Computed values

compound; case; functional; remark; BE(In 3d5/2) relative to E_vac of the surface prior to adsorption (single-line experimental calibration) [eV]
hydroxylated (0001) slab of wurtzite ZnO (bridging OH: 5.6 nm⁻²); "In atom (in C6H15InN; bonded to 2 C, and to 2 O of the surface) of the adsorbed product of the step O-H* + InMe2(dmp) → O-InMe(dmp)* + CH4 (dmp = 3-dimethylaminopropyl), at a coverage of 0.92/nm²"; r2SCAN ΔSCF on r2SCAN+rVV10 geometries; "its lab check passed, but had no case like this; the slab has an unscreened polarization field; the slab's own field lowers the top's lines by roughly 0.2 eV against the substrate's; its calibration, in a metal, may not carry over; the product may have lower forms"; 447.37
bare (110) face of InP; "surface In atom (bonded to H and 3 P; 0.1 Å below the adsorbate-free surface's top heavy atom) beside the adsorbed product of the step H2 → H* + H* (H2 dissociates at a bond to H), at a coverage of 0.68/nm²"; PBEsol ΔSCF on r2SCAN+rVV10 geometries; "its lab check passed, but had no case like this; its calibration, in a metal, may not carry over; the product may have lower forms"; 448.97